With r2SCAN+rVV10+SOC, we obtain for monoclinic Rb₂ZrClI₃Br₂ (space group Cm) (remark: doubtful: the cell and its end members may not have kept one structure) a ΔH_mix relative to Rb₂ZrClBr₅ (I4mm) and Rb₂ZrClI₅ (I4mm) of -6.573 meV/atom.